r²SCAN+rVV10 shifted to the HSE06 gap gives rhombohedral Tl4YNp3Se8 in R-3m a refractive index at 589 nm (across c) of 3.85 and a refractive index at 589 nm (along c) of 2.95. r²SCAN predicts that orthorhombic La2YPd2AgIn3 in Amm2 has a states at the Fermi level per eV per atom of its element (In 5p) of 0.64. r²SCAN gives hexagonal Zr5FeSn3 in P6_3/mcm a Curie temperature of 293 K, a mean field temperature of 502 K, a Curie Weiss temperature of 502 K and a magnon bandwidth of 195 meV. r²SCAN+U predicts that monoclinic SrCaNp2O8 in C2/m has a largest spin moment within a sphere of 0.99 μB. r²SCAN gives hexagonal CePtCd in P-62m a resistivity times mean free path along worst axis of 20.5 ×10⁻¹⁶ Ω m² and a spin polarisation of current of -21 %. HSE gives ZnSbI in Cmcm a computed least direct gap of 1.20 eV, a computed band gap with spin-orbit coupling of 1.10 eV and a computed least direct gap with spin-orbit coupling of 1.10 eV. r²SCAN predicts that triclinic RhPd7Cu4 in P-1 has a resistivity times mean free path along worst axis of 14.7 ×10⁻¹⁶ Ω m² and a spin polarisation of current of 32 %. r²SCAN gives Li2ZnSnSe4 in Pc a bulk modulus of 35 GPa. r²SCAN gives monoclinic Mg4In2Ga3 in C2/m a formation energy of -0.1 eV/atom. r²SCAN predicts that tetragonal Pd3Cu4Ag in I4/mmm has a resistivity times mean free path along worst axis of 14.1 ×10⁻¹⁶ Ω m². r²SCAN+rVV10 gives rhombohedral Y3ScSe6 in R-3 an electrons per atom (filled shells, Y 4d) of 1.7, an electrons per atom (filled shells, Sc 3d) of 1.6, an electrons per atom (filled shells, Se 4p) of 4.8 and a band centre from the valence band top (filled shells, Se 4p) of -1.88 eV. r²SCAN gives hexagonal Na6ZnS4 in P6_3mc a hole mass (in the ab plane) of 3.7 m_e and a hole mass (along c) of 0.58 m_e. r²SCAN gives tetragonal Cs3RuF7 in P4/mbm a magnetic moment of 0.2 μB/atom. r²SCAN predicts that Mg2GaSi in P21/m has an interband ε2 (0.5 eV) of 6.2, an interband ε2 (0.75 eV) of 6.8, an interband ε2 (1 eV) of 5.3, an interband ε2 (1.25 eV) of 5.8, an interband ε2 (1.5 eV) of 7.9 and an interband ε2 (2 eV) of 15. r²SCAN+rVV10 predicts that monoclinic AgSb2Se4 in C2/m has an absorption of a small sphere in water (400 to 700 nm) of 6.2 μm²/μm³ and an absorption of a small sphere in water (700 to 1350 nm) of 2.7 μm²/μm³. r²SCAN+rVV10 gives TcC3O3Cl in I-43m an electron effective mass of 3.20 m_e. r²SCAN predicts that tetragonal YCu12 in I4/mmm has an absorption of a small sphere in water (400 to 700 nm) of 20 μm²/μm³ and an absorption of a small sphere in water (700 to 1350 nm) of 2.6 μm²/μm³. Measurements on Fe0.2Co0.8 (alloy) find a saturation moment per atom of 1.95 μB. r²SCAN predicts that monoclinic FeCo4 in C2/m has a magnetic moment of 2.1 μB/atom. r²SCAN gives monoclinic La6Ru2Pd in C2/m an interband ε2 (3 eV) of 14 and an interband ε2 (5 eV) of 5.8. r²SCAN predicts that CaZnGe in Pnma has a mean interband ε2 from 800 to 2500 nm of 8.3. r²SCAN gives tetragonal PdCrGeO6 in P4_2nm an energy above hull of 33 meV/atom, a cohesive energy of 4.63 eV/atom and a density of 6.18 g/cm³. r²SCAN predicts that hexagonal Ti6GaSb2 in P-62m has a volume of 18 Å³/atom. r²SCAN+rVV10 gives C9H16O in P31 an energy above hull of 115 meV/atom, a cohesive energy of 4.40 eV/atom and a density of 1.21 g/cm³. r²SCAN gives MgZr3Mn2 in P4/mmm a mean spins with what they induce (Mn) of 2.61 μB. r²SCAN gives tetragonal Sc2Pt9Sb in P4/mmm (remark: metallic, and in good metals electrons carry most of the heat) a bulk over shear modulus of 2.84, a longitudinal sound speed of 4.31 km/s, a transverse sound speed of 2.11 km/s, a mean sound speed of 2.37 km/s, a Debye temperature of 280 K and a minimum lattice thermal conductivity of 0.75 W/(m K). HSE gives triclinic C18H16Cl2 in P-1 a computed least direct gap of 4.16 eV and a computed band gap with spin-orbit coupling of 4.05 eV. HSE predicts that orthorhombic Mg2CdWN4 in Pmn2_1 has a computed band gap of 3.6 eV. r²SCAN gives monoclinic K(HF)(H2PO4) in P2_1/c an energy above hull of 0.0 meV/atom, a cohesive energy of 4.27 eV/atom and a density of 2.30 g/cm³. r²SCAN gives tetragonal Ti2MnCoPt2Ga2 in P-4m2 a wavelength (dip in reflectance) of 620 nm and a reflectance (dip in reflectance) of 47 %. r²SCAN+rVV10 predicts that Ag3ThI2Br6 in C2/m has a states at the Fermi level per eV per atom of its element (Ag 4d) of 0.62, a states at the Fermi level per eV per atom of its element (Th 6d) of 0.12, a states at the Fermi level per eV per atom of its element (Th 5f) of 0.065, a states at the Fermi level per eV per atom of its element (I 5p) of 1.50 and a states at the Fermi level per eV per atom of its element (Br 4p) of 0.29. HSE gives RbYNiCl6 in P312 a computed least direct gap of 5.00 eV. r²SCAN gives orthorhombic Sc6Co5Ru in Immm a formation energy of -0.3 eV/atom.